DFT results

## CuBeGaSe3 (copper beryllium gallium selenide) [Cm, No. 8]
r²SCAN+SOC results
remark: The undoped crystal's own electrons and holes change the coefficient by 10 μV/K or more up to 10¹⁸ per cm³ at 900 K, and the second set's often at heavier doping and lower temperature too. Those values hang on the gap, and on giving electrons and holes the same relaxation time. r2SCAN usually makes a gap too narrow. HSE06 gives these bands a gap of 1.78 eV
intrinsic S at 600 K: -495 μV/K
intrinsic S at 900 K: -341 μV/K

## CdAl4As4Se [R3m, No. 160]
r²SCAN+SOC results
a-axis Seebeck coefficient α_a (undoped, T = 900 K): -508 μV/K
thermoelectric power of the undoped crystal parallel to the c axis at 900 K: -548 μV/K

## HfZr2Pd4As4 (hafnium zirconium palladium arsenide) [Pm, No. 6]
r²SCAN+SOC results
remark: The undoped crystal's own electrons and holes change the coefficient by 10 μV/K or more up to 10²⁰ per cm³ at 300 K, up to 10²¹ at 600 K and up to 10²¹ at 900 K, and the second set's often at heavier doping and lower temperature too. Those values, of which some even have their sign reversed, hang on the overlap, and on giving electrons and holes the same relaxation time. r2SCAN can close a real gap. HSE06 gives these bands no gap
S (undoped, third-best conducting axis, 300 K): -4 μV/K
S (undoped, third-best conducting axis, 600 K): 4 μV/K
S (undoped, third-best conducting axis, 900 K): 1 μV/K

## MgPtAu2O4 (magnesium platinum gold oxide) [P2/m, No. 10]
HSE06+SOC results
undoped thermopower at 600 K with ∇T along the direction of best electrical conduction: 301 μV/K
undoped thermopower at 900 K with ∇T along the direction of best electrical conduction: 201 μV/K
intrinsic thermopower along the second most conductive direction at 600 K: 76 μV/K
intrinsic thermopower along the second most conductive direction at 900 K: 21 μV/K
S (undoped, third-best conducting axis, 600 K): -270 μV/K
S (undoped, third-best conducting axis, 900 K): -260 μV/K

## Ag2GeP2 [I-42d]
r²SCAN+SOC results
remark: The undoped crystal's own electrons and holes change the coefficient by 10 μV/K or more up to 10¹⁹ per cm³ at 300 K, up to 10¹⁹ at 600 K and up to 10²⁰ at 900 K, and the second set's often at heavier doping and lower temperature too. Those values, of which some even have their sign reversed, hang on the overlap, and on giving electrons and holes the same relaxation time. r2SCAN can close a real gap. HSE06 gives these bands a gap of 0.19 eV
a-axis Seebeck coefficient α_a (undoped, T = 300 K): -84 μV/K
a-axis Seebeck coefficient α_a (undoped, T = 600 K): -86 μV/K
a-axis Seebeck coefficient α_a (undoped, T = 900 K): -83 μV/K
thermoelectric power of the undoped crystal parallel to the c axis at 300 K: 114 μV/K
thermoelectric power of the undoped crystal parallel to the c axis at 600 K: 120 μV/K
thermoelectric power of the undoped crystal parallel to the c axis at 900 K: 114 μV/K

## Ba3Al2P4 (barium aluminum phosphide) [Pnma, No. 62]
r²SCAN+SOC results
intrinsic S at 900 K: -209 μV/K

## Ba4YCuW2O12 [P4/mmm]
HSE06+SOC results
intrinsic S at 900 K: -358 μV/K

## Hf2ZrPd4Sb4 [I-42m]
HSE06+SOC results
a-axis Seebeck coefficient α_a (undoped, T = 600 K): 106 μV/K
a-axis Seebeck coefficient α_a (undoped, T = 900 K): 65 μV/K
thermoelectric power of the undoped crystal parallel to the c axis at 600 K: -118 μV/K
thermoelectric power of the undoped crystal parallel to the c axis at 900 K: -107 μV/K

## Ga2SiS [I-42d, No. 122]
r²SCAN+SOC results
intrinsic S at 900 K: -360 μV/K

## α-BaAl2Ge2
HSE06+SOC results
thermoelectric power of the undoped crystal parallel to the c axis at 300 K: 39 μV/K
thermoelectric power of the undoped crystal parallel to the c axis at 600 K: 45 μV/K
thermoelectric power of the undoped crystal parallel to the c axis at 900 K: 48 μV/K

## Li6Nb2O7 [P-1]
HSE06+SOC results
undoped thermopower at 900 K with ∇T along the direction of best electrical conduction: 445 μV/K
intrinsic thermopower along the second most conductive direction at 900 K: -789 μV/K
S (undoped, third-best conducting axis, 900 K): -505 μV/K

## Ba3Zn2As4 (barium zinc arsenide) [C2/m, No. 12]
r²SCAN+SOC results
remark: The undoped crystal's own electrons and holes change the coefficient by 10 μV/K or more up to 10²⁰ per cm³ at 300 K, up to 10²⁰ at 600 K and up to 10²⁰ at 900 K, and the second set's often at heavier doping and lower temperature too. Those values, of which some even have their sign reversed, hang on the overlap, and on giving electrons and holes the same relaxation time. r2SCAN can close a real gap. HSE06 gives these bands no gap
S (undoped, third-best conducting axis, 300 K): 17 μV/K
S (undoped, third-best conducting axis, 600 K): 39 μV/K
S (undoped, third-best conducting axis, 900 K): 80 μV/K

## half-Heusler ScPtBi
r²SCAN+SOC results
remark: The undoped crystal's own electrons and holes change the coefficient by 10 μV/K or more up to 10¹⁹ per cm³ at 300 K, up to 10²⁰ at 600 K and up to 10²⁰ at 900 K, and the second set's often at heavier doping and lower temperature too. Those values, of which some even have their sign reversed, hang on the gap, and on giving electrons and holes the same relaxation time. HSE06 gives these bands no gap
intrinsic S at 300 K: 4 μV/K
intrinsic S at 600 K: 1 μV/K
intrinsic S at 900 K: -5 μV/K

## ZrSnTe4 (zirconium tin telluride) [Cmc2_1, No. 36]
r²SCAN+SOC results
remark: The undoped crystal's own electrons and holes change the coefficient by 10 μV/K or more up to 10¹⁹ per cm³ at 600 K and up to 10²⁰ at 900 K, and the second set's often at heavier doping and lower temperature too. Those values hang on the gap, and on giving electrons and holes the same relaxation time. r2SCAN usually makes a gap too narrow. HSE06 gives these bands a gap of 0.50 eV
a-axis Seebeck coefficient α_a (undoped, T = 300 K): -158 μV/K
a-axis Seebeck coefficient α_a (undoped, T = 600 K): -134 μV/K
a-axis Seebeck coefficient α_a (undoped, T = 900 K): -78 μV/K
b-axis Seebeck coefficient α_b (undoped, T = 300 K): -107 μV/K
b-axis Seebeck coefficient α_b (undoped, T = 600 K): -18 μV/K
b-axis Seebeck coefficient α_b (undoped, T = 900 K): 24 μV/K

## LiSrN (lithium strontium nitride) [P4_2/mmc, No. 131]
r²SCAN+SOC results
remark: The undoped crystal's own electrons and holes change the coefficient by 10 μV/K or more up to 10¹⁸ per cm³ at 600 K and up to 10¹⁹ at 900 K, and the second set's often at heavier doping and lower temperature too. Those values, of which some even have their sign reversed, hang on the gap, and on giving electrons and holes the same relaxation time. r2SCAN usually makes a gap too narrow. HSE06 gives these bands a gap of 1.14 eV
intrinsic S at 600 K: -398 μV/K
intrinsic S at 900 K: -286 μV/K

## YCuZnAs2 (yttrium copper zinc arsenide) [P3m1, No. 156]
HSE06+SOC results
intrinsic S at 300 K: 133 μV/K
intrinsic S at 600 K: 50 μV/K
intrinsic S at 900 K: 30 μV/K

## SrCu2GeSe4 [Ama2]
r²SCAN+SOC results
remark: The undoped crystal's own electrons and holes change the coefficient by 10 μV/K or more up to 10¹⁹ per cm³ at 900 K, and the second set's often at heavier doping and lower temperature too. Those values hang on the gap, and on giving electrons and holes the same relaxation time. r2SCAN usually makes a gap too narrow. HSE06 gives these bands a gap of 1.70 eV
a-axis Seebeck coefficient α_a (undoped, T = 600 K): -14 μV/K
a-axis Seebeck coefficient α_a (undoped, T = 900 K): -34 μV/K
b-axis Seebeck coefficient α_b (undoped, T = 600 K): -529 μV/K
b-axis Seebeck coefficient α_b (undoped, T = 900 K): -376 μV/K
thermoelectric power of the undoped crystal parallel to the c axis at 600 K: -571 μV/K
thermoelectric power of the undoped crystal parallel to the c axis at 900 K: -364 μV/K

## DyPt3B [P4mm]
r²SCAN+SOC results
remark: The undoped crystal's own electrons and holes change the coefficient by 10 μV/K or more up to 10²¹ per cm³ at 300 K, up to 10²¹ at 600 K and up to 10²¹ at 900 K, and the second set's often at heavier doping and lower temperature too. Those values, of which some even have their sign reversed, hang on the overlap, and on giving electrons and holes the same relaxation time. r2SCAN can close a real gap. In the DFT code and without spin-orbit coupling, HSE06 gives these bands no gap
a-axis Seebeck coefficient α_a (undoped, T = 300 K): 2 μV/K
a-axis Seebeck coefficient α_a (undoped, T = 600 K): 3 μV/K
a-axis Seebeck coefficient α_a (undoped, T = 900 K): 5 μV/K
thermoelectric power of the undoped crystal parallel to the c axis at 300 K: -4 μV/K
thermoelectric power of the undoped crystal parallel to the c axis at 600 K: -6 μV/K
thermoelectric power of the undoped crystal parallel to the c axis at 900 K: -7 μV/K

## Si3C [P-4m2, No. 115]
r²SCAN+SOC results
remark: The undoped crystal's own electrons and holes change the coefficient by 10 μV/K or more up to 10²⁰ per cm³ at 300 K, up to 10²¹ at 600 K and up to 10²¹ at 900 K, and the second set's often at heavier doping and lower temperature too. Those values hang on the overlap, and on giving electrons and holes the same relaxation time. r2SCAN can close a real gap. HSE06 gives these bands no gap
intrinsic S at 300 K: 12 μV/K
intrinsic S at 600 K: 34 μV/K
intrinsic S at 900 K: 50 μV/K

## Al2GeO [I-42d, No. 122]
r²SCAN+SOC results
remark: The undoped crystal's own electrons and holes change the coefficient by 10 μV/K or more up to 10²⁰ per cm³ at 300 K, up to 10²¹ at 600 K and up to 10²¹ at 900 K, and the second set's often at heavier doping and lower temperature too. Those values hang on the overlap, and on giving electrons and holes the same relaxation time. r2SCAN can close a real gap. HSE06 gives these bands no gap
intrinsic S at 300 K: 11 μV/K
intrinsic S at 600 K: 16 μV/K
intrinsic S at 900 K: 18 μV/K

## ThAs2 [Pnma]
HSE06+SOC results
thermoelectric power of the undoped crystal parallel to the c axis at 300 K: 21 μV/K
thermoelectric power of the undoped crystal parallel to the c axis at 600 K: 42 μV/K
thermoelectric power of the undoped crystal parallel to the c axis at 900 K: 54 μV/K

## As2Se2S [C2/m, No. 12]
r²SCAN+SOC results
remark: The undoped crystal's own electrons and holes change the coefficient by 10 μV/K or more up to 10¹⁹ per cm³ at 900 K, and the second set's often at heavier doping and lower temperature too. Those values hang on the gap, and on giving electrons and holes the same relaxation time. r2SCAN usually makes a gap too narrow. HSE06 gives these bands a gap of 1.18 eV
undoped thermopower at 600 K with ∇T along the direction of best electrical conduction: -588 μV/K
undoped thermopower at 900 K with ∇T along the direction of best electrical conduction: -410 μV/K
intrinsic thermopower along the second most conductive direction at 600 K: -252 μV/K
intrinsic thermopower along the second most conductive direction at 900 K: -184 μV/K
S (undoped, third-best conducting axis, 600 K): 149 μV/K
S (undoped, third-best conducting axis, 900 K): 123 μV/K

## AsS2 [C2, No. 5]
r²SCAN+SOC results
undoped thermopower at 900 K with ∇T along the direction of best electrical conduction: 549 μV/K
intrinsic thermopower along the second most conductive direction at 900 K: 579 μV/K
S (undoped, third-best conducting axis, 900 K): -958 μV/K

## Ni3InN (nickel indium nitride) [Pm-3m, No. 221]
r²SCAN+SOC results
remark: The undoped crystal's own electrons and holes change the coefficient by 10 μV/K or more up to 10²¹ per cm³ at 300 K, up to 10²¹ at 600 K and up to 10²¹ at 900 K, and the second set's often at heavier doping and lower temperature too. Those values hang on the overlap, and on giving electrons and holes the same relaxation time. r2SCAN can close a real gap. HSE06 gives these bands no gap
intrinsic S at 300 K: 8 μV/K
intrinsic S at 600 K: 13 μV/K
intrinsic S at 900 K: 12 μV/K